Simulation summary

When monoclinic Sc3PdGe3 in C2/m is calculated with r²SCAN, the electronic DOS in a window of about ±0.4 eV centered on the Fermi energy is 0.440 states/eV per atom. We ran r²SCAN on the neutral O interstitial in monoclinic WCu4 in Pm (30-atom simulation cell, Cu-rich chemical potentials) and found that its E_f is -2.29 eV. We ran MS-B86bl on a neutral O vacancy (site 3 of 4) in monoclinic MgV3O4F4 in Pm (calculated in a cell of 24 atoms) and found that its net μ_spin per cell is 12 μ_B and its largest single-site spin moment (m_max) is 2.101 μ_B. We ran r²SCAN+SOC on the (110) surface of monoclinic Ti4TaRu in C2/m (t_film = 11.6 Å) and found that its electronic DOS in a window of about ±0.2 eV centered on the Fermi energy is 1.152 states/eV per atom.